{"formula": "am-InGaZnO4", "case": "O atom (neighbours Ga at 1.82 Å (which has 4 O), Zn at 1.97 Å (3 O), In at 2.09 Å (5 O); 2.41 Å from the defect) at an O vacancy (charge 0; the missing O was bonded to 1 In, 1 Ga and 1 Zn; nearest metals Zn at 1.7 Å, Ga at 1.7 Å, In at 2.5 Å, Ga at 2.6 Å and In at 2.9 Å)", "xc": "r2SCAN with half a core hole", "remark": "such values missed their lab check; a learned potential made the glass; includes a lasting rearrangement of the glass", "O K-edge absorption onset shift relative to the same atom without the defect [eV]": -0.36, "O K-edge XANES centroid shift (same atom, with defect minus without) [eV]": 0.14}